formula  space group  functional  result
tetragonal Pt<sub>2</sub>ZnIn  #139  r2SCAN  Im ε<sub>inter</sub> at ħω = 0.5 eV 14; Im ε<sub>inter</sub> at ħω = 0.75 eV 12; Im ε<sub>inter</sub> at ħω = 1 eV 13; Im ε<sub>inter</sub> at ħω = 1.25 eV 11; Im ε<sub>inter</sub> at ħω = 1.5 eV 9.8; Im ε<sub>inter</sub> at ħω = 2 eV 8.1
monoclinic Rb<sub>2</sub>KPuF<sub>6</sub>  #14  r2SCAN  μ_Pu 4.37 μB